Computed values

crystal, symmetry, system, theory, remark, result
"aqueous conversion of [Hf(H3SiO4)2(OH)4]²⁻ (octahedral, singlet, ligand bound by 2 O, protonated at O ×6) to [Hf(H2SiO4)(H3SiO4)(OH)3]²⁻ (octahedral, singlet, ligand bound by 3 O, protonated at O ×5)", -, "balanced by liquid water; ligand, in any protonation state: silicate", ωB97M-V/SMD//B3LYP-D4 with no outer waters, not checked against measurements, standard Gibbs energy change at 25 °C 16.4 kJ/mol
wurtzite beryllium oxide, #186, Fe interstitial, hybrid DFT (HSE06), a lower state may be missing; a further charge may be stable; this method missed its lab check, lowest stable charge -4 e